Computed values

* TS for gas-phase activation of NH<sub>3</sub> by Pt(CH<sub>3</sub>)<sub>2</sub>(CO) via oxidative addition to form PtH(CH<sub>3</sub>)<sub>2</sub>(NH<sub>2</sub>)(CO), on the singlet potential energy surface: ωB97X-D3(BJ) imag. freq. (abs. value) 594 cm^-1, length of the extra carbon-nitrogen bond connecting the two reaction partners 4.14 Å, bond order (Mayer) of the additional C···N bonding interaction between the reactants 0.12, q<sub>Hirshfeld</sub> (first reactant fragment) 0.14 e